LAK on r2SCAN geometries run on 4H-SiC (P63mc) with Bi on 6.25% of the C sites (3.0×10²¹ cm⁻³), periodic array of neutral dopants, site beside 4 Si (hexagonal), at the undoped r2SCAN lattice, site symmetry 3m, no spin-orbit coupling (remark: not checked against measurements; another form is close in energy, and other methods may prefer it; the valence band edge is ill-defined) finished: calculated mean energy of the majority-spin Bi p level in the gap (above the valence band edge) = 0.29 eV, calculated bottom of the majority-spin Bi p level in the gap (above the valence band edge) = 0.020 eV, calculated top of the majority-spin Bi p level in the gap (above the valence band edge) = 0.58 eV, occupation of the in-gap majority-spin Bi p state = 100 %, share on Bi of the majority-spin Bi p level in the gap = 34 %